Simulation summary

Compound & Symmetry & Method & Result & lab value \\
\hline
HfNb2N2 & R-3m & DFT (PBE) & formation energy -1.1 eV/atom & - \\
trigonal CrTeCl & P3m1, #156 & r2SCAN+rVV10 & largest atomic moment 3.09 μB; magnetisation 0.47 T; lead of parallel spins over the best other order 1 meV per magnetic atom & - \\
tetragonal CrNaSe & P4/nmm, #129 & r2SCAN meta-GGA & volume 20 Å³/atom & - \\
trigonal Lu$_3$Na$_2$CsF$_{12}$ & P3, #143 & DFT (PBE) & calculated least direct gap 6.47 eV & - \\
tetragonal Pb$_2$Rh & I4/mcm, #140 & r2SCAN meta-GGA & magnetic moment 0.0 μB/atom & - \\
orthorhombic MnNiS$_2$ & Pna2$_1$, #33 & r2SCAN+rVV10 & density 3.96 g/cm³; energy above competing phases 78 meV/atom; cohesive energy 4.36 eV/atom & - \\
Te & Cmmm & DFT (PBE) & density 6.53 g/cm³; cohesive energy 2.31 eV/atom; states at Fermi level 0.66 per eV per atom & Te (P3121): density 6.247 g/cm³ (293 K, X-ray), cohesive energy 197 kJ/mol (heat of atomisation) \\
orthorhombic CuMgGe & Pnma, #62 & r2SCAN meta-GGA & energy given off on taking up O2 10.84 eV per molecule; mass that the first step takes up as O2 3.3 % & - \\